Task: estimate the DFT-PBE result for a 2D sheet of Bi3SbS6 (remark: doubtful).
Answer: EA 4.35 eV

Q: What does DFT-r2SCAN give for magnesium replacing lithium (Mg_Li) in ferroelectric TaLiO3 (on 1 of 8 sublattice sites)?
A: The unit cell dimension a is 5.157 angstrom, the c lattice constant is 13.86 angstrom, the average bond length at the dopant site (6 nearest neighbors) is 2.105 angstrom and the change in cell volume per atom is 1.079 %.

Q: What does DFT-PBE give for GaAl2P3 (P3m1)?
A: The calculated energy gap is 1.62 eV.

Q: What does r2SCAN+rVV10 give for a 2D sheet of AlBr3 (C2/m, No. 12) (N = 3 layers)?
A: The calculated direct band gap is 4.397 eV.

Task: estimate the DFT-PBEsol result for SnGeSc2Sb2S8 (C222, No. 21) (remark: doubtful: the cell and its end members may not have kept one structure).
Answer: energy relative to the composition-weighted average of SnScSbS4 and GeScSbS4 in their I-4m2 forms -2.505 meV/atom

Task: estimate the DFT-PBE result for RuSrO3 (Pnma, No. 62) (remark: doubtful: it includes the strain energy of another functional's geometry).
Answer: formation energy per atom -1.75 eV atom⁻¹

Q: What does DFT-PBEsol give for a neutral H interstitial in rock-salt VC (Fm-3m) (32-atom cell)?
A: The maximum change in position of a host atom is 0.151 angstrom.

Task: estimate the DFT-r2SCAN result for a neutral missing magnesium atom (v_Mg) (site 4 of 5) in ZnMg5O6 (Cm, No. 8) (36-site supercell).
Answer: net spin magnetisation per cell 2 Bohr magnetons and maximum atom-resolved spin moment 0.202 Bohr magnetons